Calculated properties

Within DFT-r2SCAN, V₃Zn₂N (P4₁32, No. 213) (remark: only rough, in a semimetal) is found to have a ratio of the two largest principal plasma energies (smaller/larger) of 1.